First-principles data

Q: What does r2SCAN give for Ba2Sr2Mg (space group No. 139)?
A: The μ_Ba is 0.03 μ_B and the μ_Mg is 0.09 μ_B.

Q: What does r2SCAN+U+rVV10 give for Tl3WBr8 (space group No. 36)?
A: The μ_W is 1.28 μ_B.